Simulation summary

When tetragonal Ti2CuPd5 (I4/mmm) is calculated with PBEsol+DMFT, the theoretical energy band gap is 0.00 eV.
When tetragonal Mg2YSi2 (P4/mmm) ((001) in-plane biaxial strain of +0.8%) is calculated with HSEsol, the theoretical energy band gap is 0.00 eV.